NaGeIrO₅ (C2/c)
functional: r2SCAN+rVV10
largest atomic moment: 0.51 μB
magnetisation: 0.16 T
size of the spin polarisation at Fermi level: 69 %
lead of parallel spins over the best other order: 16.6 meV per magnetic atom

Li₃V₅O₈ (P1)
functional: r2SCAN+U
energy of formation: -2.40 eV/atom